formula  symmetry  system  functional  remark  result
GaAl7As4Sb4  R3m, No. 160  neutral antisite gallium on the aluminum sublattice (Ga_{Al}) (site 6 of 7), 48-atom cell, from the pure elements  r2SCAN+D3(BJ)-ATM  doubtful: it includes the strain energy of another functional's geometry  defect formation enthalpy ΔH_f 0.05 eV
Ti6MoCo5  Cmmm, No. 65  (010) slab, 6.3 Å film  EAM (force field)  -  surface formation energy 1.62 J/m^2
V3WCr  C2/m, No. 12  -  DFT (r2SCAN)  -  a 15.21 angstrom; lattice parameter b 2.985 angstrom; cell length c 6.004 angstrom; mass density 9.665 g/cm3; avg. NN distance r_NN 2.553 angstrom; lattice parameter β (conventional cell) 101.6 degrees
Y3Pt  Pnma  (001) surface, 9.7 Å film  DFT-PBEsol  -  calculated energy band gap 0.00 eV
HfRuNiSi2  I-4m2  (100) surface, 5.7 Å film  DFT (r2SCAN)  -  avg. NN distance r_NN 2.381 angstrom; z_max − z_min of the slab's atomic positions 4.062 angstrom; minimum distance between any two atoms 2.246 angstrom
Ti5Pd  Cmmm, No. 65  tungsten-on-titanium substitution (W_{Ti}) (site 3 of 3), 10% W  DFT (r2SCAN)  -  density of states within about 0.4 eV of the Fermi energy 1.098 states/eV per atom
CsRh2As2  I4/mmm, No. 139  (101) slab, 7.7 Å film  vdW-DF  doubtful: it includes the strain energy of another functional's geometry  surface formation energy 0.73 J/m^2
CoS2Cl2  C2/m  (001) surface, 13.9 Å film  r2SCAN+rVV10  doubtful: a missing or small moment may come from starting with too little spin, or none  surface formation energy 0.56 J/m^2
SrCl4  P-1, No. 2  tellurium-on-chlorine substitution (Te_{Cl}) (site 3 of 4), 1 in 24  DFT (r2SCAN)  -  calculated maximum gap around the Fermi energy 0.838 eV; calculated HOMO-LUMO gap 0.826 eV
V2CoGa  P4/mmm, No. 123  neutral antisite cobalt on the gallium sublattice (Co_{Ga}), 32-atom cell, from the pure elements  MACE-MPA-0 (machine-learned potential)  -  defect formation enthalpy ΔH_f 0.48 eV
MgMnP  P4/nmm, No. 129  (100) slab, 3.7 Å film  DFT (LDA)  doubtful: it includes the strain energy of another functional's geometry  surface formation energy 1.85 J/m^2
ZrNiGe  Pnma  (001) surface, 3.6 Å film  PET-OMAD-S (machine-learned potential)  -  surface formation energy 2.15 J/m^2